{"formula": "tetragonal Ag3LiCl4", "sg": "#121", "case": "(100) slab, 8.7 Å film", "xc": "PBEsol", "theoretical VBM–CBM gap [eV]": 1.89}